alpha-Al2O3 in R-3c
functional: G0W0 from r²SCAN
theoretical direct QP gap (G₀W₀+SOC): 9.70 eV
theoretical offset of the smallest direct gap above the band gap in G0W0 with SOC: 0.00 eV

Li2 O8 Pb1 Sr1 V2 in Pc, #7
functional: DFT-r2SCAN
magnetic moment: 0.0 Bohr magnetons per atom

lanthanum neodymium telluride La₂NdTe₃ in P-62m, #189
functional: r²SCAN, for the best-conducting or the mean polarisation
threshold energy for interband transitions to give ε″ = 1 (most conductive or averaged polarisation): 0.97 eV
energy of the lowest-lying plasmon mode for the most conducting or the mean polarization: 0.55 eV

Ge2 Li2 S5 in Pmm2, #25
functional: DFT-HSE06
theoretical smallest valence-to-conduction band separation at the same k-point: 2.19 eV
theoretical E_g^SOC: 2.19 eV